Computed values

Task: estimate the PBE result for Fe14CoNi (Cmmm) (-1% biaxial strain in the (001) plane).
Answer: electronic DOS in a window of about ±0.4 eV centered on the Fermi energy 0.864 states/eV per atom, spin polarization ratio near the Fermi energy -4.67 %, largest atomic spin magnetic moment 2.524 μ_B, strain energy 2.782 meV per atom and average in-plane normal stress (+ tensile, − compressive) -3.502 GPa